| compound | space group | system | functional | remark | result |
|---|---|---|---|---|---|
| ZnSn3O4 | Amm2, No. 38 | - | DSH | - | calculated band-gap energy 1.52 eV |
| In4PBiSb2 | R3m, No. 160 | - | r²SCAN | - | DOS near EF (about ±0.2 eV) 0.056 states/eV per atom |
| AuBr | Cmme | - | DD-RSH-CAM | - | calculated band-gap energy 2.80 eV |
| SrPtGe3 | I4mm | +2.4% uniaxial strain along [001] | r²SCAN | without LO-TO splitting | highest phonon wavenumber at q = 0 (without LO–TO splitting) 221 cm^-1 |
| Na2HgCl4 | Cmmm | - | WC | - | V/N 25.4 Å³ per atom |
| FeK2GeTe4 | I-42m, No. 121 | under uniaxial strain of -1% in the [001] direction | HSE06 | doubtful: the cell isn't fully relaxed | calculated band-gap energy 0.85 eV |
| GaAlIn2SbAs3 | Cm, No. 8 | - | HSE06 | - | E_form -0.37 eV/atom |
| Hf4S5Te3 | Pm | +0.8% uniaxial strain along [100] | HSE06+D3(BJ) | - | strain energy 0.507 meV atom⁻¹; σ_uniaxial (tensile > 0) 0.892 GPa |
| Ga3In2NAs4 | R3m, No. 160 | +3% equibiaxial strain in (0001) | PET-OMat-S (machine-learned potential) | - | V/N 24.3 Å³ per atom |
| Be2Ge2PBiAs2 | C2 | - | SCAN0 | - | V/N 20.4 Å³ per atom |
| Lu4PbBaO8 | Amm2, No. 38 | -1.5% equibiaxial strain in (001) | r²SCAN | - | longest Pb–neighbour distance in the first coordination sphere 2.405 Å; strain perpendicular to the (001) plane 1.258 % |
| Pb3HgS4 | P4/mmm | - | HISS | - | bulk modulus B 57 GPa |
| Ti2BiLiO6 | P4mm, No. 99 | - | PBEsol | doubtful: the cell is unstable against strain in DFT | stiffness matrix element C11 231.6 GPa; stiffness matrix element C12 36.46 GPa; stiffness matrix element C13 61.77 GPa; stiffness matrix element C33 54.69 GPa; stiffness matrix element C44 -22.07 GPa |
| Ti4NbCo | P4/mmm | +6.75% shear strain between [001] and [100] | HSE06 | - | DOS near EF (about ±0.2 eV) 0.766 states/eV per atom; spin polarization near the Fermi level -5.25 %; maximum local spin moment 1.682 Bohr magnetons; strain energy 16.62 meV atom⁻¹; σ_shear 4.543 GPa |
| inverse spinel Mg2SnO4 | Imma | - | rigid-ion Morse (force field) | - | V/N 11.6 Å³ per atom |
| V2Hg2O7 | C2/m, No. 12 | - | HSE06 | - | calculated direct band gap 3.424 eV |